First-principles data

Within rev-vdW-DF2//r2SCAN+rVV10, the etch step (*Ge)(*GeH)(*Si)Si(OH) + H2O(g) + H2O(g) → (*GeH)(*Si)Si(OH)2 + *GeH + H2O(g) (H2O breaking the Si-Ge back bond, with a second H2O as the proton's relay) on H-terminated Si0.5Ge0.5(100)-(2×1) with one H per dimer atom (attack on the 2.40 Å bond of Si, initial distances to O, Si, Ge and Ge of 1.66, 2.36, 2.40 and 2.47 Å respectively, 1.22 nm² slab cell) (remark: r2SCAN+rVV10 missed its lab check on barriers; one random arrangement of the alloy) is found to have an activation energy Ea with respect to the adsorbed reactant state of 1.47 eV, a transition-state energy relative to the separated reactants of 0.57 eV and a backward activation energy Ea,b (adsorbed products as reference) of 1.04 eV.